DFT results

| compound | case | functional | remark | result |
|---|---|---|---|---|
| Si(100)-(2×1):Cl with one Cl on each dimer atom | etch step (*Si)2(*SiCl)GeCl + HCl(g) → (*Si)(*SiCl)GeCl2 + *SiH (HCl breaking the Ge-Si back bond; Ge in place of the reacting Si atom), 1.18 nm² cell | transition-state theory on rev-vdW-DF2//r2SCAN+rVV10 | r2SCAN+rVV10 missed its lab check on barriers; a lower path may exist | log10 of the rate per empty site in s⁻¹ for gas-phase reactant at 1 Torr crossing the barrier at 25 °C -20.6; log10 of the rate per empty site in s⁻¹ for gas-phase reactant at 1 Torr crossing the barrier at 250 °C -10.6; log10 of the rate per empty site in s⁻¹ for gas-phase reactant at 1 Torr crossing the barrier at 600 °C -5.1; log10 of the rate constant (s⁻¹) from the adsorbed state at 25 °C -14.1 |
| a-SiO2 with 4.1 F atoms/nm² | etch step (*O)2SiF2 + CHF3(g) → (*O)SiF3 + *OCHF2 (CHF3 breaking the Si-O back bond), at the Si that starts bonded to F at 1.56, F at 1.58, O at 1.60 and O at 1.61 Å, whose 1.61 Å bond breaks, 1.45 nm² cell | transition-state theory on HSE06-D3(BJ)//r2SCAN+rVV10 with a CCSD(T) cluster correction | r2SCAN+rVV10 missed its lab check on barriers; one patch of a glass that a learned potential made; one site of one small amorphous model; the surface is metastable, as it has a lower form | log10 reaction rate (s⁻¹ per free site, from gas, 1 Torr, 25 °C) -42.0; log10 reaction rate (s⁻¹ per free site, from gas, 1 Torr, 250 °C) -23.3; log10 reaction rate (s⁻¹ per free site, from gas, 1 Torr, 600 °C) -13.1; log10 of the rate constant in s⁻¹ for reaction from the adsorbed state at 25 °C -35.6; log10 of the rate constant in s⁻¹ for reaction from the adsorbed state at 250 °C -15.4; log10 of the rate constant in s⁻¹ for reaction from the adsorbed state at 600 °C -4.6 |
| Cl-terminated Si(001)-(2×1) | reaction Ge2H6(g) + Cl* → GeH3* + GeH3Cl(g) (exchange with a surface group; the two bonds swap partners) at a surface Ge atom next to Si, 2.36 nm² cell | transition-state theory on rev-vdW-DF2//r2SCAN+rVV10 | not checked against measurements; a lower path may exist | base-10 logarithm of the per-site rate (s⁻¹, per free site) of barrier crossing from the gas at 1 Torr and 400 °C -12.1; base-10 logarithm of the per-site rate (s⁻¹, per free site) of barrier crossing from the gas at 1 Torr and 600 °C -9.0; base-10 logarithm of the per-site rate (s⁻¹, per free site) of barrier crossing from the gas at 1 Torr and 800 °C -7.0; base-10 logarithm of the per-site rate (s⁻¹, per free site) of barrier crossing from the gas at 1 Torr and 1000 °C -5.6; log10 of the rate constant in s⁻¹ from the adsorbed state at 400 °C -3.0 |
| otherwise hydrogen-covered germanium (001)-(2×1) surface | reaction SiH3CH3(g) → SiH3* + CH3* (dissociative adsorption) at the two atoms of one dimer (bare Ge and bare Ge), 2.56 nm² cell | transition-state theory on r2SCAN+rVV10 | this method missed its lab check on barriers | base-10 logarithm of the per-site rate (s⁻¹, per free site) of barrier crossing from the gas at 1 Torr and 300 °C -7.8; base-10 logarithm of the per-site rate (s⁻¹, per free site) of barrier crossing from the gas at 1 Torr and 400 °C -6.4; base-10 logarithm of the per-site rate (s⁻¹, per free site) of barrier crossing from the gas at 1 Torr and 500 °C -5.3; log10 of the rate constant in s⁻¹ from the adsorbed state at 300 °C -1.1; log10 of the rate constant in s⁻¹ from the adsorbed state at 400 °C 0.8; log10 of the rate constant in s⁻¹ from the adsorbed state at 500 °C 2.3 |
| β-Si3N4(0001) with 6.0 NH2 and 6.0 NH per nm² | etch step (*N)Si(OH)3 + H2O(g) → *NH + Si(OH)4(g) (H2O breaking the last Si-N back bond; once the site has reacted with 2 H2O), 1.50 nm² cell | transition-state theory on ωB97M-V//r2SCAN+rVV10 | r2SCAN+rVV10 missed its lab check on barriers | log10 of the rate per empty site in s⁻¹ for gas-phase reactant at 1 Torr crossing the barrier at 25 °C -19.3; log10 of the rate per empty site in s⁻¹ for gas-phase reactant at 1 Torr crossing the barrier at 250 °C -10.3; log10 of the rate per empty site in s⁻¹ for gas-phase reactant at 1 Torr crossing the barrier at 600 °C -5.3; log10 of the rate constant (s⁻¹) from the adsorbed state at 25 °C -16.9; log10 of the rate constant (s⁻¹) from the adsorbed state at 250 °C -4.4; log10 of the rate constant (s⁻¹) from the adsorbed state at 600 °C 2.2 |
| δ-phase ZnCl2(100) | ligand transfer Cl* + HCOOH → HCOO* + HCl, which hands HCOO to a top Zn atom (originally bonded to 4 Cl), 1.82 nm² cell | transition-state theory on HSE06-D3(BJ)//r2SCAN+rVV10 | r2SCAN+rVV10 missed its lab check on barriers; a lower path may exist | log10 of the rate per empty site in s⁻¹ for gas-phase reactant at 1 Torr crossing the barrier at 150 °C -7.5; log10 of the rate per empty site in s⁻¹ for gas-phase reactant at 1 Torr crossing the barrier at 250 °C -5.9; log10 of the rate per empty site in s⁻¹ for gas-phase reactant at 1 Torr crossing the barrier at 350 °C -4.7; log10 of the rate constant (s⁻¹) from the adsorbed state at 150 °C -0.4; log10 of the rate constant (s⁻¹) from the adsorbed state at 250 °C 2.0; log10 of the rate constant (s⁻¹) from the adsorbed state at 350 °C 3.7 |
| clean (0001) face of α-phase Al2O3 | etch step CH2F2(g) → CH2F (on 1 O) + F (on 1 Al) (CH2F2 breaking its C-F bond), 1.37 nm² cell | transition-state theory on RPBE//r2SCAN+rVV10 | not checked against measurements | log10 reaction rate (s⁻¹ per free site, from gas, 1 Torr, 250 °C) -4.3; log10 reaction rate (s⁻¹ per free site, from gas, 1 Torr, 600 °C) -2.0; log10 of the rate constant in s⁻¹ for reaction from the adsorbed state at 25 °C -1.4; log10 of the rate constant in s⁻¹ for reaction from the adsorbed state at 250 °C 4.3; log10 of the rate constant in s⁻¹ for reaction from the adsorbed state at 600 °C 7.4 |
| adsorbate-free c(4×4)β GaAs(001) | reaction H2S(g) → SH* + H* (dissociative adsorption) at the two atoms of one dimer (bare As and bare As), the dimer is the middle one of its block, 1.28 nm² cell | transition-state theory on r2SCAN+rVV10 | this method missed its lab check on barriers | base-10 logarithm of the per-site rate (s⁻¹, per free site) of barrier crossing from the gas at 1 Torr and 400 °C -6.0; base-10 logarithm of the per-site rate (s⁻¹, per free site) of barrier crossing from the gas at 1 Torr and 550 °C -4.3; base-10 logarithm of the per-site rate (s⁻¹, per free site) of barrier crossing from the gas at 1 Torr and 700 °C -3.2; log10 of the rate constant in s⁻¹ from the adsorbed state at 400 °C 1.4 |